DFT results

compound & space group & case & method & remark & result & experimental value \\
\hline
AsClInLu & - & atomically thin sheet & GGA-PBEsol & - & theoretical widest gap near the Fermi level 1.581 eV; theoretical gap between filled and empty levels 1.581 eV & - \\
HfTiSe4 & C2/m & sheet, 1 layer & PBE+D3(BJ) & - & cleavage energy 0.48 J/m² & - \\
rhombohedral LaAlO3 & R-3c & N substituting for O, 16.7% N & GGA-PBE & - & net spin moment of the cell 1 μB; largest spin moment on one atom 0.259 μB & - \\
Co$_{2}$NiS$_{4}$ & I4$_{1}$/amd, No. 141 & Sn$_{Co}$, substitution level 1/8 & GGA-PBEsol & - & lattice constant a 6.612 Å; lattice constant c 9.332 Å; mean distance from the doped site to its 6 nearest neighbours 2.493 Å; change in volume per atom 4.906 % & - \\
BrK & R-3m, No. 166 & -2.4% biaxial strain in the (111) plane & GGA-PBE & - & lattice constant a 4.611 Å; lattice constant c 11.87 Å & - \\
alpha′-Ag3In & Pm-3m & (111) surface, 4.8 Å film & GGA-PBE & - & work function 4.22 eV & - \\
(100)-oriented Ge$_{2}$W surface & I4/mmm, No. 139 & 5.0 Å thick film & r2SCAN+rVV10 & doubtful: it includes the strain energy of another functional's geometry & surface energy 2.02 J/m² & - \\
In$_{3}$STe$_{2}$ & - & atomically thin sheet & HSE06@PBE & doubtful & ionization energy 5.79 eV & - \\
(100)-oriented ordered AgI$_{0.5}$Br$_{0.5}$ surface & P4/nmm, No. 129 & 4.3 Å thick film & HSE06@PBE & - & theoretical band gap 3.08 eV & - \\
(100)-oriented Au$_{2}$LaSi$_{2}$ surface & I4/mmm, No. 139 & 8.8 Å thick film & GGA-PBE & - & density of states within about 0.2 eV of the Fermi level 0.530 states/eV per atom & - \\
BCr & - & (001)-oriented film, thickness t ≈ 7 Å & r²SCAN & doubtful & density of states within about 0.2 eV of the Fermi level 0.909 states/eV per atom & - \\
ordered GaAlSe$_{2.5}$S$_{0.5}$ & Cm, No. 8 & - & GGA-PBEsol & - & volume 21.5 Å³ per atom & - \\
rock-salt ClCs & Fm-3m, No. 225 & Te$_{Cl}$, substitution level 1/16 & GGA-PBEsol & - & lattice constant a 6.941 Å; mean distance from the doped site to its 6 nearest neighbours 3.637 Å; change in volume per atom 2.333 % & - \\
MoNbS$_{6}$W & P1, No. 1 & - & optB86b-vdW & doubtful: it includes the strain energy of another functional's geometry & formation energy -1.09 eV per atom & - \\
(10-10)-oriented hcp Al surface & - & 7.4 Å thick film & GGA-PBEsol & - & work function 4.29 eV & Al (Fm-3m): work function 4.1 eV (gate electrode metal) \\
S$_{2}$Te$_{2}$TiW & P-6m2, No. 187 & Ti$_{Te}^{0}$, 24-site supercell, all Δμ = 0 relative to the elemental phases & PBE+D3(BJ) & - & formation energy 1.04 eV & - \\
CoGe$_{2}$ & P-3m1, No. 164 & - & GGA-PBE & - & volume 14.8 Å³ per atom & - \\
(010)-oriented CrMoN$_{4}$W$_{2}$ surface & Cm, No. 8 & 4.2 Å thick film & GGA-PBEsol & - & mean distance to the nearest neighbour 2.012 Å; distance between the film's outermost nuclei 2.708 Å; shortest distance between two atoms 1.949 Å & - \\
Hf$_{3}$Se$_{8}$Sn & P-3m1, No. 164 & - & PBE+D3(BJ) & - & formation energy -1.05 eV per atom & - \\
GaIn$_{2}$SSe$_{2}$ & Cm, No. 8 & - & PBE+D3(BJ) & - & formation energy -0.54 eV per atom & - \\
NbTiN2 & P3m1 & (11-20) surface, 8.0 Å film & GGA-PBE & - & surface energy 1.26 J/m² & - \\
BaHfO$_{6}$PbZr & Pmmm, No. 47 & - & GGA-PBEsol & - & formation energy -3.02 eV per atom & - \\
NbO$_{8}$ScTaY & C2, No. 5 & - & GGA-PBE & - & hole mass (harmonic mean over directions) 2.012 m_e; energy of mixing from Y2TaNbO8 and Sc2TaNbO8 in the C2 structure 11.15 meV/atom & - \\
(11-20)-oriented ordered AlP$_{0.5}$As$_{0.5}$ surface & R3m, No. 160 & 3.9 Å thick film & HSE03 & - & theoretical band gap 2.61 eV & - \\